Computed values

Compound  Symmetry  Theory  Result
Nb3Mn2Ga3  Immm  DFT-r2SCAN  largest local spin moment inside an integration sphere 3.43 Bohr magnetons
ScWMn  Imma  DFT-r2SCAN  largest local spin moment inside an integration sphere 2.59 Bohr magnetons; altermagnetic stabilisation energy, min E<sub>other</sub> − min E<sub>AM</sub> -136 meV per magnetic atom